Calculated properties

PBEsol predicts that Nb4Ta3 (110) in I4/mmm (7.0 Å film) has a work function φ of 4.77 eV.
optB88-vdW gives PdCoP in P4/nmm (remark: doubtful: it includes the strain energy of another functional's geometry) an E_f of -0.54 eV/atom.
PBEsol+DMFT predicts that Ga2Ni5Mn in Fmmm has a largest paramagnetic-state d-shell local moment at long times of 3.534 Bohr magnetons and a largest instantaneous d-electron local moment of 3.694 Bohr magnetons.
rVV10 predicts that a sheet of ZrS2Br2 in P-1 (4 layers) has an electron affinity of 4.78 eV.
PET-OMat-S (machine-learned potential) gives a neutral selenium monovacancy (V_Se) in cobalt(II) selenide (CoSe) in P-3m1 (36-atom cell, Co-rich) (remark: doubtful: it includes the strain energy of another functional's geometry) an energy of formation of 5.00 eV.
HSE06 gives CuLa4O7 in C2/m a near-Fermi-level density of states (DOS, window half-width ≈ 0.4 eV) of 0.043 states/eV per atom.
rigid-ion Morse (force field) gives LN-type zinc metatitanate a V/N of 10.1 Å3/atom.
PBEsol gives a manganese dopant on a cobalt site (Mn_Co) (next to 6 Co and 6 Cu) in Cu3NiCo4 in R-3m (1 in 16) an a of 4.958 Å, a c lattice constant of 12.15 Å, a mean distance between the dopant and its 12 nearest neighbours of 2.498 Å and a volumetric strain based on volume per atom of 0.473 %.
r2SCAN predicts that Fe2Co3Ga in P-3m1 has an a of 4.011 Å, a c lattice constant of 9.837 Å, a ρ_calc of 8.679 g/cm^3, an average nearest-neighbor distance of 2.436 Å and a shortest nearest-neighbor distance of 2.415 Å.
HSE06 gives LuCsTe2 (11-20) in P6_3/mmc (11.0 Å film) an ionization potential of 4.39 eV.
PET-OMat-S (machine-learned potential) predicts that an antimony dopant on a beryllium site (Sb_Be) in wurtzite beryllium oxide in P6_3mc (1 in 24) has a substitution energy of 9.78 eV.
r2SCAN gives Sr8SiGe3O16 in P1 an E_f of -2.91 eV/atom.
LDA gives NiSc (110) in Pm-3m (13.3 Å film) a work function φ of 3.75 eV.
optB88-vdW gives a neutral scandium self-interstitial (Sc_i) in InScN2 in P1 (24-atom cell) a calculated maximum bandgap in the neighbourhood of the Fermi energy of 1.351 eV and a calculated highest occupied to lowest unoccupied eigenvalue gap of 0.000 eV.
vdW-DF2 predicts that a neutral selenium monovacancy (V_Se) (site 2 of 2) in Mo3WS4Se2Te2 in P3m1 (36-atom cell, from the pure elements) (remark: doubtful: it includes the strain energy of another functional's geometry) has an energy of formation of 1.74 eV.
r2SCAN predicts that Pd substituting for Ni in CoNiZn2 in Fm-3m (1 in 8) has an a of 5.715 Å, a mean distance between the dopant and its 8 nearest neighbours of 2.528 Å and a volumetric strain based on volume per atom of 1.435 %.